When ordered Sc0.5Ga0.5N in P3m1 (in the ScInN2 lattice) is calculated with HSE06, the calculated band gap is 2.26 eV.

We ran rev-vdW-DF2 on ordered W0.5Mo0.5Te2 in P-6m2 (ε_biax = +0.8% in the (0001) plane) and found that its ΔE vs. the undeformed cell is 1.367 meV atom⁻¹ and its avg. in-plane stress (+ = tension) is 1.184 GPa.

We ran LDA on ordered AlAs0.25Sb0.75 in Cmmm (under an applied pressure of 6 GPa) and found that its electronic DOS in a window of about ±0.2 eV centered on the Fermi energy is 0.424 states/eV per atom.

When SnSi2CGe2 in P3m1 (+2% biaxial strain in the (0001) plane) is calculated with r2SCAN, the ΔE vs. the undeformed cell is 10.57 meV atom⁻¹ and the avg. in-plane stress (+ = tension) is 4.186 GPa.

When Ca2HfSnO6 (calcium hafnium tin oxide) in Fm-3m (under an applied pressure of 4.5 GPa) is calculated with optB88-vdW, the CBM effective mass is 0.37 mₑ.

We ran PBEsol on Ti3Nb2Cr3N8 in Pm (+1.2% biaxial strain in the (010) plane) and found that its electronic DOS in a window of about ±0.4 eV centered on the Fermi energy is 0.450 states/eV per atom, its DOS spin polarization near E_F is 2.06 %, its largest local spin magnetic moment μ_spin is 1.884 μB, its ΔE vs. the undeformed cell is 4.252 meV atom⁻¹ and its avg. in-plane stress (+ = tension) is 6.125 GPa.

We ran PBEsol on NaCuVO4 (sodium copper vanadium oxide) in Cmcm and found that its mean atomic volume is 11.8 Å³ per atom.

When ordered Ge0.3Si0.7 in R3m (ε_biax = -0.8% in the (010) plane) is calculated with Tersoff (force field), the mean atomic volume is 20.5 Å³ per atom.

We ran PBEsol on a two-dimensional structure of SnPtS2Se2 and found that its electron affinity χ is 4.72 eV.

When HfSSe in P3m1 (-4.5% axial strain along [0001] at fixed cross-section) is calculated with MACE-MPA-0+D3(BJ) (machine-learned potential), the lowest optical phonon frequency at Γ (imaginary shown as negative) is 133.5 cm^-1.

We ran PET-MAD-S 1.6 (machine-learned potential) on InGaSe2 in P4/mmm and found that its ΔE_f is -0.45 eV per atom.

When TiHf2VSi4 (titanium hafnium vanadium silicide) in Pmmm is calculated with RPBE, the electronic DOS in a window of about ±0.2 eV centered on the Fermi energy is 0.557 states/eV per atom.

When hexagonal lanthanum(III) oxide (-1% strain applied along the [0001] axis) is calculated with r²SCAN+D3(BJ), the CBM effective mass is 1.29 mₑ.

We ran HSE06 on Se (selenium) in P3121 (ε_biax = -1% in the (0001) plane) and found that its calculated band gap is 1.01 eV. Experimentally, unstrained Se (hexagonal, P3121) has a band gap of 1.74 eV (300 K, direct).

We ran PBE on K2WO4 (potassium wolframate) in C2/m (under an applied pressure of 12 GPa) and found that its calculated band gap is 4.96 eV.

When Ti (titanium) in Fm-3m is calculated with MACE-MPA-0 (machine-learned potential), the c11 is 122.5 GPa, the c12 is 128.2 GPa and the c44 is 68.63 GPa.

When α-stannous oxide (ε_biax = -2.25% in the (001) plane, all other strains zero) is calculated with PBE+D3(BJ), the mean nearest-neighbour distance is 2.219 Å, the shortest O–neighbor distance in the first coordination shell is 2.219 Å and the largest O–ligand distance in the first coordination shell is 2.219 Å.

When Zr3Se4Te2 in P3m1 is calculated with rVV10, the ΔE_f is -1.15 eV per atom.

We ran PBEsol on YFe2 in P63/mmc (no spin) and found that its mean atomic volume is 14.6 Å³ per atom.

We ran PBEsol on Hf8Al4CN3 in P-3m1 (ε_biax = +4.5% in the (0001) plane) and found that its electronic DOS in a window of about ±0.4 eV centered on the Fermi energy is 0.334 states/eV per atom, its ΔE vs. the undeformed cell is 54.04 meV atom⁻¹ and its avg. in-plane stress (+ = tension) is 11.81 GPa.

When ordered HgS0.25Se0.75 in P3m1 is calculated with AM05, the mean atomic volume is 28.8 Å³ per atom.

When SrCdF4 (strontium cadmium fluoride) in P4/nmm is calculated with PBEsol (remark: without LO-TO splitting), the highest phonon wavenumber at q = 0 (without LO–TO splitting) is 386 cm^-1.

When Ga3PAsSb in Imm2 is calculated with PET-MAD-S 1.6+D3(BJ) (machine-learned potential), the bulk modulus B_0 is 65 GPa.

When W2MoSi6 (tungsten molybdenum silicide) in C222 (ε_biax = +0.5% in the (001) plane) is calculated with PET-OMAD-S+D3(BJ) (machine-learned potential), the mean atomic volume is 13.0 Å³ per atom.